Q: What does optB86b-vdW give for tetragonal AgTlNa2Br4 in P4/mmm?
A: The E_f is -1.03 eV per atom.